First-principles data

CuIn2BiSe2 (I-4m2); PET-OMat-S+D3(BJ) (machine-learned potential) (remark: without LO-TO splitting); highest optical phonon frequency at Γ 190 1/cm
RbGaAsH (P3m1); optPBE-vdW (remark: without LO-TO splitting); highest optical phonon frequency at Γ 1511 1/cm
tau-manganese aluminum (P4/mmm), -0.5% axial strain in the [100] direction; PBEsol (remark: without LO-TO splitting); highest optical phonon frequency at Γ 344 1/cm
barium metatantalate (P-31m); r2SCAN (remark: without LO-TO splitting); highest optical phonon frequency at Γ 774 1/cm